Within hybrid DFT (HSE06), the point defect Rh_C in 4H-silicon carbide (space group P6₃mc, hexagonal) (4H structure, rhodium off-center at the quasicubic carbon site, in the -1 charge state) (remark: from a small supercell, whose images affect the defect strongly) is found to have a Rh–Si distance for the 3 nearest Si atoms among the neighbors of Rh and of its initial site of 2.21 Å, a k_stretch(Rh–Si) for the 3 nearest Si neighbouring Rh or its starting site of 12.9 eV/Å², a rhodium–silicon separation for the 4th closest Si in the combined coordination environment of Rh and its unrelaxed site of 2.24 Å and a k_stretch(Rh–Si) for the 4th closest Si to Rh among those adjacent to it or to its initial site of 12.5 eV/Å². Within r2SCAN-D4//ωB97X-D3(BJ), the gas-phase dissociative ionization e⁻ + SbH(NEtMe)2 → SbH(NEtMe)⁺ + NEtMe + 2 e⁻ (remark: not checked against measurements) is found to have a 0 K thermochemical threshold energy of 8.50 eV. an N vacancy with added F near the interface of SiO2 on the polar faces of GaN (5.9 Å into the GaN from interface 2, the N face, (000-1), of GaN against SiO2) was studied in hybrid DFT (HSE06) (remark: one site in one model), where its total spin magnetic moment (q = 0) equals 0.00 μB, its distance from the F atom to its nearest bonded neighbor, Ga, in the 0 charge state equals 1.896 Å and its IAO partial charge on F (charge state 0) equals -0.45 e. Within ωB97X-D3(BJ), the bimolecular gas-phase exchange MoBr₄ + Al(CH₃)₃ → Mo(CH₃)Br₃ + Al(CH₃)₂Br is found to have a R_Mo–Br (reacting bond in reactant 1) of 2.36 Å, a MBO(Mo–Br) for the reacting bond in the first reactant of 1.17, a net charge on the Mo atom in reactant 1 by Hirshfeld partitioning of 0.49 e, an Al–C bond length (reacting bond, second reactant) of 1.96 Å, a Mayer bond order of the reacting Al-C bond in the second reactant of 1.05 and a q(Al) (Hirshfeld, second reactant) of 0.59 e. Within PBEsol ΔSCF on r2SCAN+rVV10 geometries, a Ru atom (in a molecule with no bond to the surface; bonded to 7 C) of intact adsorbed tricarbonyl(2,3-dimethylbutadiene)ruthenium on amorphous Al₂O₃ bearing 7.2 OH groups per square nanometer (coverage 0.90 × 10¹⁴ cm⁻²) (remark: its lab check passed, but had no case like this; one small patch, and a learned potential made the glass; the surface is metastable, as it has a lower form; its calibration, in a metal, may not carry over; less sure for a transition metal in a compound) is found to have a Ru 3d5/2 binding energy (referenced to the vacuum level of the adsorbate-free surface, calibrated to one measured line) of 286.93 eV. Within HISS, Sc on Hf's site near the interface of amorphous HfO2 on amorphous SiO2 (0.0 Å into the amorphous HfO2 from interface 2, at a site bonded to 7 O) (remark: one site in one model; a metastable level in HSE06; involves a charge at which the stack's own anions bond to each other; the same calculation in HSE06 missed its lab check) is found to have a trap energy E_T − E_V for the +1/0 transition, with respect to the a-HfO₂ valence band of 1.40 eV. the gas-phase dissociative ionization e⁻ + HfCl2(OMe)2 → HfCl2(OMe)⁺ + OCH3 + 2 e⁻ was studied in CCSD(T)//ωB97X-D3(BJ) (remark: not checked against measurements), where its 0 K thermochemical threshold energy equals 12.48 eV. Within DFT (LDA), Li and Si co-doped wurtzite GaN (8.33% and 16.7% of cation sites, respectively) (zero stress, single Ga₃₆Si₈Li₄N₄₈ SQS, homogeneous polarization switching via the nonpolar h-BN-like phase) (remark: not checked against measurements) is found to have an activation barrier for ferroelectric switching of 456.1 meV per formula unit, a total energy change on polarization reversal with the dopant configuration frozen of -1.3 meV per formula unit and a ferroelectric polarization P_s along c, half of the total reversal 2P_s of 141.5 μC/cm². Within r2SCAN+rVV10, a B atom (in BCl2; bonded to 2 Cl, and to 2 Al of the surface) of the adsorbed product of the step BCl3 → BCl2* + Cl* on bare Al(111) (coverage 0.91 per nm²) (remark: the product may have lower forms) is found to have a length of the shortest boron–chlorine bond of 1.80 Å, a longest B–Cl bond of 1.91 Å, a length of the shortest bond from boron to surface aluminum of 2.22 Å, a length of the longest bond from boron to surface aluminum of 2.23 Å and a height above the topmost non-hydrogen atom of the adsorbate-free surface of 1.7 Å. Within DFT (r2SCAN), an O atom (bonded to 3 Ga at 1.87 to 1.95 Å) in a-Ga-Zn-O (cation ratio Ga:Zn = 5:1) (quenched structure 5, no defects) (remark: such values missed their lab check; a learned potential made the glass) is found to have a ¹⁷O NMR quadrupolar coupling parameter C_Q of 5.70 MHz and an asymmetry parameter of the nuclear quadrupole interaction of 0.11. A C atom (bonded to 3 H and C) of intact adsorbed MeCHO on NH₂-, OH- and NH-terminated amorphous Si₂N₂O (1.7, 3.4 and 3.4 per nm², respectively) (coverage 0.85 × 10¹⁴ cm⁻²) was studied in r2SCAN+rVV10 (remark: one small patch, and a learned potential made the glass; the surface is metastable, as it has a lower form; at best metastable, as a reacted form is lower), where its interatomic distance between bonded C and H atoms equals 1.09 Å, its internuclear distance of the carbon-carbon bond equals 1.51 Å and its height above the topmost non-hydrogen atom of the adsorbate-free surface equals 0.9 Å. Zn_Al point defect close to the interface of amorphous Al₂O₃ on amorphous InGaZn₄O₇ (a-Al₂O₃ side, 1.9 Å from interface 2, site with 5 O nearest neighbors) was studied in hybrid DFT (HSE06) (remark: one site in one model), where its total spin magnetic moment (q = -1) equals 0.00 μB, its distance from the Zn atom to its nearest bonded neighbor, O, in the -1 charge state equals 1.979 Å and its IAO partial charge on Zn (charge state -1) equals 1.53 e. Pt(PF₃) on Si-terminated PtSi(011) (cell axes b < a < c) pre-covered with 12.7 Pt/nm² (1.58 nm² surface supercell) was studied in rev-vdW-DF2 (remark: this method missed its lab check on clean surfaces; the surface itself rearranges; the layer rearranges into a lower form than its reference; an adsorbed state may be short-lived; the layer is metastable), where its formation energy ΔE_f with respect to solid platinum and gaseous HF, PH₃ and H₂ equals -2.90 eV and its shift in adsorption energy vs. the clean surface (positive if weaker) equals -0.13 eV. Within r2SCAN-D4//ωB97X-D3(BJ) (ωB97X-V for some structures), the product complex of the gas-phase ligand exchange WH2Cl4 + SiH4 → WH3Cl3 + SiH3Cl (singlet) (remark: not checked against measurements) is found to have a 298 K enthalpy referenced to the isolated reactants of -40.9 kJ/mol. polar orthorhombic (Pca21) Hf0.5Zr0.5O2 with Al on 6.25% of the cation sites and Cl on 3.12% of the anion sites (stress-free, one quasi-random Hf15Zr15Al2O62Cl2 cell, single domain, axis 1 the long one and 3 along the polarization as counted from fluorite) was studied in DFT (LDA) (remark: not checked against measurements), where its e33 equals -1.92 C m⁻², its e31 equals -2.02 C m⁻², its e32 equals -1.95 C m⁻², its e15 equals -0.33 C m⁻² and its e24 equals 0.61 C m⁻². The band of the symmetric Hf-O stretch of O bonded to two Hf (one mode per cell) at the reacting site after the step HfCl3* → HfCl2* + Cl* (earlier: HfCl4 dissociates at its bond to Cl) on adsorbate-free monoclinic HfO₂(1̄11) (1.3 nm² supercell) was studied in DFT (PBEsol) (remark: the product may have lower forms), where its average interatomic distance in the bonds that stretch equals 1.963 Å. Within r2SCAN+rVV10, tetragonal P42/nmc HfO₂ with Al substituting 12.5% of the cation sites and charge-compensating vacancies on 3.12% of the O sites (film constrained in plane to the (001) net of the polar phase, biaxially strained by 0%, own lowest-energy orientation, alloy modeled by one Hf₂₈Al₄O₆₂ SQS) (remark: this method missed its lab check; a more distorted form of the stress-free polar phase is lower; the tetragonal cell is distorted, and is tetragonal only on average) is found to have a relative energy (polar Pca2_1 film = 0) of -41.1 meV per formula unit. the reaction Si3H8* → SiH3SiH2* + SiH3* on Si-terminated CoSi2(111) precovered with 2.7 Me-amd per nm² (1.49 nm² cell, Me-amd: N,N'-dimethylacetamidinate) was studied in r2SCAN+rVV10//rev-vdW-DF2 (remark: the same calculation in rev-vdW-DF2 missed its lab check on clean surfaces' barriers; the layer rearranges into a higher form than its reference, and a lower one may exist; the layer has a lower arrangement that the search missed; the barrier may be too high, as the path starts above the reactants' lowest state), where its reverse barrier height, E_b,rev, from products at infinite separation on the surface equals 2.43 eV. InSb (F-43m) with Si on 1.56% of the Sb sites (2.3×10²⁰ cm⁻³) (periodic array of neutral dopants, at the undoped r2SCAN+rVV10 lattice, no spin-orbit coupling) was studied in TASK on r2SCAN geometries (remark: not checked against measurements), where its doped-to-undoped band velocity ratio at the Fermi surface, corrected for supercell band folding equals 0.99, its spectral weight of the unfolded band at the Fermi surface equals 99 %, its Si-projected weight of the band at E_F equals 0.9 % and its contribution of the replaced host atom to the band at the Fermi surface before doping equals 1.3 %. An O atom (bonded to 2 In and 2 Zn; 3.53 Å from the defect) at interstitial H (charge +1; as a hydroxyl; nearest metals In at 2.5 Å, Zn at 2.5 Å, In at 2.6 Å, In at 2.8 Å and In at 3.0 Å) in amorphous oxide with a metal composition of In:Ga:Zn = 4:1:1 was studied in LAK on r2SCAN geometries (remark: such values missed their lab check; a learned potential made the glass), where its ¹⁷O NMR quadrupolar coupling parameter C_Q equals -1.88 MHz. Within DFT (r2SCAN), an O atom (bonded to 5 Zn; to 4 Zn without the defect; 3.09 Å from the defect) at an O vacancy with one H 2.5 Å away (charge -1; as H on metal; the missing O was bonded to 1 Ga and 2 Zn; the metals nearest to the vacant site are Zn at 1.3 Å, Ga at 1.7 Å, Ga at 2.8 Å, Zn at 2.9 Å and Zn at 3.4 Å) in amorphous oxide with a metal composition of In:Ga:Zn = 1:3:6 (remark: such values missed their lab check; a learned potential made the glass; metals trap two of the electrons, and in HSE06 such forms are almost never as stable as charge +1) is found to have a ¹⁷O NMR quadrupolar coupling parameter C_Q of -1.15 MHz and an asymmetry parameter of the nuclear quadrupole interaction of 0.55. Cleavage along a (0001) plane doped with Al at Ru sites in Ru (ruthenium) (space group P6₃/mmc, hexagonal) (Γ_Al = 5.26 nm⁻² (1 per 3 primitive 2D cells), cell charge q = 0, cleaved between atomic planes spaced by 2.13 Å) was studied in PBEsol on rescaled r2SCAN geometries (remark: the same calculation in r2SCAN missed its lab check), where its segregation energy per Al atom from the bulk to the relaxed fracture surface (negative for an embrittler) equals -1.13 eV and its relaxed (W_sep − W_sep,pure)/W_sep,pure equals -15.8 %. The reaction O-InMe2* + H2O2 → O-InMe(OMe)* + H2O (oxidant's insertion; following O-H* + InMe3 → O-InMe2* + CH4; the grafted In is bonded to one O and one OH of the surface) on α-cristobalite SiO₂(101) with a single-silanol surface concentration of 4.9 × 10¹⁴ cm⁻² (1.63 nm² surface cell) was studied in HSE06-D3(BJ)//r2SCAN+rVV10 with a ωB97M-V cluster correction (remark: not checked against measurements; a higher saddle may lie on the way; other bonds change too), where its barrier height ΔE‡ referenced to the adsorbed reactant state equals 1.58 eV, its E_TS relative to the separated reactants equals 0.72 eV and its backward barrier from an intermediate equals 5.07 eV. Within PBEsol (partly with r2SCAN force constants) + T-matrix and Boltzmann transport, the point defect Bi_C in diamond (carbon) (charge state q = 0, spin S = 1/2) (remark: the same calculation in r2SCAN missed its lab check; leaves out scattering by the defect's spin or reorientation; from a small supercell, whose images affect the defect strongly) is found to have a lattice heat conductivity for 1 × 10¹⁷ defects per cubic centimetre at 300 K of 2280 W/m-K, a phonon heat conductivity for 1 × 10¹⁸ defects per cubic centimetre at 300 K of 2090 W/m-K, a κ_lat(300 K) at a defect concentration of 1×10¹⁹ cm⁻³ of 1350 W/m-K and a 300 K lattice thermal conductivity at a defect density of 1E20 cm-3 of 374 W/m-K.